With TM, we obtain for Rh₃Pt₂ (R3̄m) (remark: doubtful: it includes the strain energy of another functional's geometry) a ΔEf of 0.00 eV atom⁻¹.
Calculations on SnHfReS₆ (P3m1) with TPSS (remark: doubtful: it includes the strain energy of another functional's geometry) yield a ΔEf of -0.67 eV atom⁻¹.
Calculations on C₄H₆Te₄ (P2₁/c) with r2SCAN+D3(BJ) yield a ΔEf of 0.20 eV atom⁻¹.
With GGA-PBEsol, we obtain for RbAlHf₂O₆ (P4/mmm) a ΔEf of -2.99 eV atom⁻¹.
With MS1, we obtain for Sn₃S₃Se₂Te (P3m1) (remark: doubtful: it includes the strain energy of another functional's geometry) a ΔEf of -0.28 eV atom⁻¹.
With r²SCAN, we obtain for Ir₂Cu₄Al₉ (P3̄m1) a ΔEf of -0.52 eV atom⁻¹.
With MS-PBEl, we obtain for WTiSiC₃ (P3m1) a ΔEf of 0.18 eV atom⁻¹.
Calculations on TiAuF₆ (Fm3̄m) with GGA-PBEsol yield a ΔEf of -2.29 eV atom⁻¹.
Calculations on MgTaCo₆ (P4/mmm) with SevenNet-0 (machine-learned potential) yield a ΔEf of -0.07 eV atom⁻¹.
Calculations on Cs3SbBr6 (Fm-3m) with GGA-PBEsol yield a ΔEf of -1.45 eV atom⁻¹.
With SevenNet-l3i5 (machine-learned potential), we obtain for CaAgAs (P6₃mc) a ΔEf of -0.77 eV atom⁻¹.
With GGA-PBEsol, we obtain for HfIrSi₅ (P4/mmm) a ΔEf of -0.15 eV atom⁻¹.
With TM, we obtain for CrNi₃ (Pmmn) (remark: doubtful: it includes the strain energy of another functional's geometry) a ΔEf of 0.03 eV atom⁻¹.
Calculations on SrHfN₂O₈ (P3̄) with GGA-PBEsol yield a ΔEf of -1.47 eV atom⁻¹.
With r²SCAN, we obtain for Au₅GaP (P4/mmm) a ΔEf of 0.10 eV atom⁻¹.
Calculations on InAgS (R3̄m) with r²SCAN yield a ΔEf of -0.08 eV atom⁻¹.
With BEEF-vdW, we obtain for Pt₅Cu₇ (Cmmm) (remark: doubtful: it includes the strain energy of another functional's geometry) a ΔEf of -0.05 eV atom⁻¹.
With GGA-PBEsol, we obtain for VNi₂Ga (P4/mmm) a ΔEf of -0.30 eV atom⁻¹.
Calculations on CaRuFeP₂ (I4̄m2) with HSE (remark: doubtful: it includes the strain energy of another functional's geometry) yield a ΔEf of -0.68 eV atom⁻¹.
With r²SCAN, we obtain for Fe₆BP₂ (P6̄2m) (ferromagnetic order) a ΔEf of -0.28 eV atom⁻¹.
Calculations on CuGe₄ (P3₁21) with HSE yield a ΔEf of 0.29 eV atom⁻¹.
With GGA-PBEsol, we obtain for PdV7Ge4 (P-3m1) a ΔEf of -0.29 eV atom⁻¹.
With RPA@r2SCAN, we obtain for NaTaO₂ (P6₃/mmc) (remark: doubtful: it includes the strain energy of another functional's geometry) a ΔEf of -2.43 eV atom⁻¹.
With HSE, we obtain for YSF (P63/mmc) a ΔEf of -3.22 eV atom⁻¹.